Simulation summary

1. cluster of 5 Rh atoms on α-cristobalite SiO2(101) with 4.9 surface F per nm²: r2SCAN+rVV10 (remark: this method missed its lab check; reactions weren't searched for, so a lower one may exist) energy of the configuration with broken surface bonds relative to the lowest-energy intact one -0.21 eV
2. TiC(100)-supported Ta_5 cluster (bare support): r2SCAN+rVV10 (remark: this method missed its lab check; reactions weren't searched for, so a lower one may exist) energy of the configuration with broken surface bonds relative to the lowest-energy intact one -0.07 eV
3. 2-atom iridium cluster supported on bare β-Mo2N(001): PBEsol (remark: the same calculation in r2SCAN+rVV10 missed its lab check; reactions weren't searched for, so a lower one may exist) energy of the configuration with broken surface bonds relative to the lowest-energy intact one -1.56 eV
4. a 2-atom Cu cluster on Si(111), with one H on each top Si atom: r2SCAN+rVV10 (remark: this method missed its lab check; reactions weren't searched for, so a lower one may exist) energy of the configuration with broken surface bonds relative to the lowest-energy intact one -0.70 eV
5. Nb4 cluster adsorbed on monolayer MoS2: r2SCAN+rVV10 (remark: this method missed its lab check; reactions weren't searched for, so a lower one may exist) energy of the configuration with broken surface bonds relative to the lowest-energy intact one -4.50 eV
6. 6-atom Au cluster on Ru(0001), with a full layer of H in fcc hollows: r2SCAN+rVV10 (remark: this method missed its lab check; reactions weren't searched for, so a lower one may exist) energy of the configuration with broken surface bonds relative to the lowest-energy intact one -0.53 eV
7. Cu4 supported on 4H-SiC(0001) with one H bonded to every surface Si atom: r2SCAN+rVV10 (remark: this method missed its lab check; reactions weren't searched for, so a lower one may exist) energy of the configuration with broken surface bonds relative to the lowest-energy intact one -1.15 eV
8. a 6-atom W cluster on TiN(111), with a full layer of F in the places of the next N: r2SCAN+rVV10 (remark: an idealized termination; this method missed its lab check; reactions weren't searched for, so a lower one may exist) energy of the configuration with broken surface bonds relative to the lowest-energy intact one -6.31 eV
9. supported Rh_6 cluster on θ-TaN(0001) terminated by a complete NH layer at the next N positions: PBEsol (remark: an idealized termination; the same calculation in r2SCAN+rVV10 missed its lab check; reactions weren't searched for, so a lower one may exist) energy of the configuration with broken surface bonds relative to the lowest-energy intact one -0.52 eV
10. a 2-atom Ir cluster on bare RuO2(110): PBEsol (remark: the slab's magnetism may be an artefact; the same calculation in r2SCAN+rVV10 missed its lab check; reactions weren't searched for, so a lower one may exist) energy of the configuration with broken surface bonds relative to the lowest-energy intact one -1.04 eV
11. Ru2 cluster adsorbed on monolayer WSe2: r2SCAN+rVV10 (remark: this method missed its lab check; reactions weren't searched for, so a lower one may exist) energy of the configuration with broken surface bonds relative to the lowest-energy intact one -2.37 eV
12. a 5-atom Mo cluster on fluorinated α-Al2O3(0001), with 15.3 bridging F per nm²: r2SCAN+rVV10 (remark: this method missed its lab check; reactions weren't searched for, so a lower one may exist) energy of the configuration with broken surface bonds relative to the lowest-energy intact one -0.87 eV